{"compound": "K3AlF6", "space_group": "R-3", "method": "PBEsol+D3(BJ)", "lowest optical phonon frequency at Γ (imaginary shown as negative) [cm^-1]": 50.86}
{"compound": "C₇H₆N₄Te₃", "space_group": "P1̄, no. 2", "method": "PET-MAD-S 1.6+D3(BJ) (machine-learned potential)", "lowest optical phonon frequency at Γ (imaginary shown as negative) [cm^-1]": 26.96}
{"compound": "ZrFeRhIn", "space_group": "F4̄3m, no. 216", "method": "DFT (PBEsol)", "lowest optical phonon frequency at Γ (imaginary shown as negative) [cm^-1]": 189.0}
{"compound": "Ge3Sn2Se2Te3", "space_group": "C2/m", "method": "PET-OMat-S (machine-learned potential)", "lowest optical phonon frequency at Γ (imaginary shown as negative) [cm^-1]": -90.78}